First-principles data

| Crystal | Space group | Functional | Result |
|---|---|---|---|
| Li2Zn3Al3 | F-43m | r2SCAN | calculated density 3.43 g/cc; cohesive energy 2.22 eV per atom; N(EF) 0.35 per eV per atom |
| CsSn2I5 | #123 | r2SCAN+rVV10 | calculated density 4.88 g/cc; cohesive energy 2.64 eV per atom |
| Li2Mn3Te4 | #121 | HSE06 | calculated density 4.24 g/cc |
| ZrSnF8 | #65 | r2SCAN+rVV10 | calculated density 4.67 g/cc; ΔE vs. competing phases 66 meV/atom; cohesive energy 4.97 eV per atom |